{"compound": "amorphous indium gallium oxide with an atomic In:Ga ratio of 1:2", "system": "In atom (bonded to 6 O; to 7 O without the defect; 2.32 Å from the defect) at an O vacancy (charge 0; the missing O was bonded to 3 In and 1 Ga; nearest metals In at 1.7 Å, Ga at 2.1 Å, In at 2.3 Å, In at 2.4 Å and Ga at 3.0 Å)", "method": "r2SCAN", "remark": "such values missed their lab check, which had only other elements; a learned potential made the glass", "quadrupole coupling C_Q of ¹¹⁵In [MHz]": 122, "field-gradient asymmetry η": 0.55}
{"compound": "amorphous indium zinc oxide with an atomic In:Zn ratio of 1:2", "system": "In atom (bonded to 5 O; 2.12 Å from the defect) at an O vacancy (charge +2; the missing O was bonded to 2 In and 1 Zn; nearest metals In at 2.1 Å, Zn at 2.2 Å, In at 2.3 Å, Zn at 2.6 Å and Zn at 3.2 Å)", "method": "LAK on r²SCAN geometries", "remark": "such values missed their lab check, which had only other elements; a learned potential made the glass; the sign means little, as η is near 1", "quadrupole coupling C_Q of ¹¹⁵In [MHz]": 247}
{"compound": "a-InGaZnO (In:Ga:Zn = 1:3:2)", "system": "In atom (bonded to 4 O and 1 H; to 5 O without the defect; 2.00 Å from the defect) at an O vacancy holding one H (charge -1; as H on metal; the missing O was bonded to 2 In, 1 Ga and 1 Zn; nearest metals Ga at 2.1 Å, In at 2.2 Å, Zn at 2.2 Å, In at 2.4 Å and Zn at 3.2 Å)", "method": "HSE06 on r²SCAN geometries", "remark": "such values missed their lab check, which had only other elements; a learned potential made the glass; it may ionize in a larger cell; metals trap two of the electrons, and in HSE06 such forms are almost never as stable as charge +1", "quadrupole coupling C_Q of ¹¹⁵In [MHz]": 268}
{"compound": "amorphous In-Ga oxide (In:Ga = 1:5)", "system": "In atom (bonded to 5 O; 2.56 Å from the defect) at interstitial H (charge +1; as a hydroxyl; nearest metals Ga at 2.4 Å, In at 2.6 Å, Ga at 2.7 Å, Ga at 2.9 Å and Ga at 3.0 Å)", "method": "r2SCAN", "remark": "such values missed their lab check, which had only other elements; a learned potential made the glass", "quadrupole coupling C_Q of ¹¹⁵In [MHz]": 184, "field-gradient asymmetry η": 0.84}